First-principles data

Task: estimate the rev-vdW-DF2 result for TiCp2 adsorbed on Si/Ti-terminated C54-TiSi2(131) (axes a < b < c) (remark: an adsorbate's ring lies on the surface, and has nearly left its metal).
Answer: closest Ti(ads)–Si(surf) contact 2.53 Å, shortest bond from adsorbate Ti to surface Ti 2.92 Å, closest C(ads)–Ti(surf) contact 2.40 Å, closest H(ads)–Ti(surf) contact 2.09 Å, max. C-C bond length (adsorbate) 1.44 Å and longest intra-adsorbate Ti-C bond length 2.48 Å